Simulation summary

RhZr<sub>2</sub> (I4/mmm) by DFT (PBEsol) => bulk elastic modulus 147 GPa
NiPSe (Pbcn) by r²SCAN+rVV10 => bulk elastic modulus 69 GPa